According to r2SCAN meta-GGA, MgZr₃N [Pm3̄m] has a D(E) averaged from about 0.2 eV below to about 0.2 eV above EF of 0.448 states/eV per atom, a direction-averaged Drude plasma frequency of 3.725 eV and an orientation-averaged ρλ product of 16.57 10⁻¹⁶ Ω m².
According to r2SCAN meta-GGA, Mg3AgZn2 [P4/mmm] has a D(E) averaged from about 0.2 eV below to about 0.2 eV above EF of 0.269 states/eV per atom, a direction-averaged Drude plasma frequency of 7.646 eV, an unscreened plasma energy in the basal plane of 7.872 eV, an intraband plasma frequency ωp (E ∥ c) of 7.175 eV, an orientation-averaged ρλ product of 10.73 10⁻¹⁶ Ω m² and a ρλ perpendicular to the c-axis of 10.21 10⁻¹⁶ Ω m².
According to r2SCAN meta-GGA, ZrAl₂ [P6/mmm] (uniaxially strained by -1.5% along [11̄00]) has a D(E) averaged from about 0.2 eV below to about 0.2 eV above EF of 0.349 states/eV per atom, an average vF of 6.899 10⁵ m/s, a total energy per atom referenced to zero strain of 2.275 meV atom⁻¹ and a uniaxial stress σ (positive in tension) of -2.916 GPa.
According to HSE06 hybrid DFT, Hf2InN [R3m] has a D(E) averaged from about 0.2 eV below to about 0.2 eV above EF of 0.284 states/eV per atom and an average vF of 6.085 10⁵ m/s.
At the r2SCAN meta-GGA level, CdSn₂As₂ [R3̄m] ([112̄0]–[11̄00] shear strain: +1.5%) shows a D(E) averaged from about 0.2 eV below to about 0.2 eV above EF of 0.267 states/eV per atom, a total energy per atom referenced to zero strain of 0.473 meV atom⁻¹ and a shear stress σs of 0.429 GPa.
According to r2SCAN meta-GGA, V₂AlC [R3̄m] has a D(E) averaged from about 0.2 eV below to about 0.2 eV above EF of 0.858 states/eV per atom, an average vF of 2.489 10⁵ m/s, a direction-averaged Drude plasma frequency of 3.947 eV, an unscreened plasma energy in the basal plane of 3.985 eV, an orientation-averaged ρλ product of 9.491 10⁻¹⁶ Ω m² and a ρλ perpendicular to the c-axis of 9.075 10⁻¹⁶ Ω m².
According to DFT (PBEsol), D1a WNi₄ has a D(E) averaged from about 0.2 eV below to about 0.2 eV above EF of 0.928 states/eV per atom, a direction-averaged Drude plasma frequency of 3.233 eV, an unscreened plasma energy in the basal plane of 2.862 eV, an intraband plasma frequency ωp (E ∥ c) of 3.868 eV, an orientation-averaged ρλ product of 11.85 10⁻¹⁶ Ω m² and a ρλ perpendicular to the c-axis of 14.39 10⁻¹⁶ Ω m².
According to WC, Ta₃MoAsP₃ [Amm2] has a D(E) averaged from about 0.2 eV below to about 0.2 eV above EF of 0.375 states/eV per atom.
At the HSE12 level, PdNi₂InSb [P3m1] (P = 10 GPa) shows a D(E) averaged from about 0.2 eV below to about 0.2 eV above EF of 0.320 states/eV per atom.
According to vdW-DF2, V₂O [P3̄m1] has a D(E) averaged from about 0.2 eV below to about 0.2 eV above EF of 0.812 states/eV per atom and an average vF of 2.259 10⁵ m/s.
According to HSE06 hybrid DFT, La2CuZnAl6 [P4mm] (remark: doubtful) has a D(E) averaged from about 0.2 eV below to about 0.2 eV above EF of 0.201 states/eV per atom.
According to SCAN, Ru₂PtNi [P4mm] has a D(E) averaged from about 0.2 eV below to about 0.2 eV above EF of 1.123 states/eV per atom and an average vF of 4.030 10⁵ m/s.
According to r2SCAN-L, SrNi₂Si₂N [I4/mmm] (uniaxially strained by +3% along [100]) has a D(E) averaged from about 0.2 eV below to about 0.2 eV above EF of 0.342 states/eV per atom, a total energy per atom referenced to zero strain of 5.127 meV atom⁻¹ and a uniaxial stress σ (positive in tension) of 3.844 GPa.
According to DFT-LDA, Al₄NP₂Sb [P3m1] (with the lattice vectors of Ga₄NP₂Sb) has a D(E) averaged from about 0.2 eV below to about 0.2 eV above EF of 0.105 states/eV per atom.
At the HSE06 hybrid DFT level, CaPt₃Ga₄ [P4/mmm] shows a D(E) averaged from about 0.2 eV below to about 0.2 eV above EF of 0.369 states/eV per atom, a Hill shear modulus of 13.49 GPa, a Hill Young's modulus EH of 38.80 GPa, an elastic modulus C11 of 114.6 GPa, an elastic modulus C12 of 88.21 GPa and an elastic modulus C13 of 112.2 GPa.
According to r2SCAN meta-GGA, TiHfTaGe₆ [P2] (P = 4.5 GPa) has a D(E) averaged from about 0.2 eV below to about 0.2 eV above EF of 0.274 states/eV per atom.